Calculated properties

* Ba4Fe3O10 [Cmce]: r2SCAN+U effective DOS Nv (T = 300 K) 6.4e+20 per cm³, splitting between the top valence band and the next same-spin band 0.00 eV, absolute VBM↑–VBM↓ separation 0.71 eV
* Cu2TiSe3 [C2/m]: r2SCAN hole eff. mass (b direction) 0.35 m_e, hole mass 7° off the ab-plane normal 0.98 m_e, hole effective mass at 7 degrees from the crystallographic a direction 1.7 m_e
* Ni3Pt2Ga2 [C2/m]: r2SCAN mean net atomic charge of Ni from Bader analysis 0.11 e, mean net atomic charge of Pt from Bader analysis -0.88 e, mean net atomic charge of Ga from Bader analysis 0.71 e
* KNiRuCl6 [P312]: r2SCAN+U+rVV10 mean net atomic charge of K from Bader analysis 0.88 e, mean net atomic charge of Ni from Bader analysis 1.17 e, mean net atomic charge of Ru from Bader analysis 1.23 e, mean net atomic charge of Cl from Bader analysis -0.55 e
* NaSrTlSn [F-43m]: r2SCAN tin 5p occupation number per atom 3.4, centroid of the occupied Sn 5p PDOS (E_VBM = 0) -1.13 eV
* IrPdZnIn [F-43m]: r2SCAN Ir-5d N(EF) per eV per Ir atom 0.61, Pd-4d N(EF) per eV per Pd atom 0.36, Zn-3d N(EF) per eV per Zn atom 0.009, In-5s N(EF) per eV per In atom 0.049, In-5p N(EF) per eV per In atom 0.32
* L-SbOF [Pnma]: r2SCAN+rVV10 modulus of rigidity 21.6 GPa, Young's modulus 53.5 GPa, Poisson ratio 0.24, density 5.38 g/cm^3, bulk modulus 29.5 GPa, A^U 1.7
* Ti2Si2AsSe [P4mm]: r2SCAN modulus of rigidity 85.2 GPa, Young's modulus 208 GPa, Poisson ratio 0.22, density 5.32 g/cm^3, bulk modulus 124 GPa, A^U 0.23